DFT results

PtSO4 (P42/m), holes / HSE06+SOC / Seebeck coefficient S at T = 600 K and doping concentration 1e+18 cm⁻³ 798 uV/K / Seebeck coefficient S at T = 600 K and doping concentration 1e+19 cm⁻³ 600 uV/K / Seebeck coefficient S at T = 600 K and doping concentration 1e+20 cm⁻³ 402 uV/K / Seebeck coefficient S at T = 600 K and doping concentration 1e+21 cm⁻³ 211 uV/K